Simulation summary

compound  symmetry  system  method  theoretical band gap [eV]  experiment
NbMoSe<sub>4</sub>  -  freestanding sheet  revPBE  0.00  -
SrPbTi<sub>2</sub>O<sub>6</sub>  P4/mmm  biaxially strained by -2% in the (001) plane  HSE03  2.84  Pb0.5Sr0.5TiO3 (alloy): optical gap 3.55 eV (film)